DFT results

Zr2PtGa2 (space group P4/mbm) | r²SCAN | formation energy from the elements -0.92 eV atom⁻¹
NaNbOF4 (space group C2) | r²SCAN+rVV10 | formation energy from the elements -3.27 eV atom⁻¹